a free-standing (101) film of 8 cation layers cut from polar orthorhombic (Pca21) ZrO2, polar axis c, with 1 × (NH2⁻ added on the positive face and H⁺ added on the negative face) per 37 Å² cell
functional: PBEsol on r2SCAN+rVV10 geometries
remark: not checked against measurements
surface energy (mean of both faces, relative to the crystal and free NH3 at 0 K): 1.28 J/m²
energy relative to the bulk monoclinic (P21/c) phase and free NH3 at 0 K: 424.1 meV per cation
energy of the crystal that it was cut from relative to the bulk monoclinic (P21/c) phase: 52.3 meV per cation
energy change from the bare film (per pair of charges put on the faces, taking up NH3, negative if favorable): -2.307 eV

freestanding (001)-oriented tetragonal HfO2 (P42/nmc) thin film with a thickness of 5 cation layers, indices defined for lattice constants 3.6, 3.6, 5.2 Å, nothing adsorbed
functional: PBEsol on r2SCAN+rVV10 geometries
remark: not checked against measurements; it may have no barrier to the lower form; only metastable
surface energy (mean of both faces): 1.44 J/m²
energy relative to the bulk monoclinic (P21/c) phase: 590.9 meV per cation
magnitude of the difference between its faces' vacuum levels: 0.01 eV

free-standing (111) slab of monoclinic (P21/c) Hf0.5Zr0.5O2 with 3 cation layers, Hf planes alternating with Zr planes, no capping or adsorbates
functional: r2SCAN on r2SCAN+rVV10 geometries
remark: not checked against measurements
surface energy (mean of both faces): 1.39 J/m²
energy relative to the bulk monoclinic (P21/c) phase: 709.6 meV per cation
magnitude of the difference between its faces' vacuum levels: 0.01 eV